SevenNet-0 (machine-learned potential) predicts that La$_2$Ag$_3$Au (space group Pmm2, #25) has a shear modulus (Hill average) of 16.53 GPa, a Young's modulus (Hill average) of 45.45 GPa, a Poisson's ratio (Hill average) of 0.375, a longitudinal speed of sound in a polycrystal of 3.062 km/s, a transverse speed of sound in a polycrystal of 1.368 km/s and an elastic Debye temperature of 157.1 K.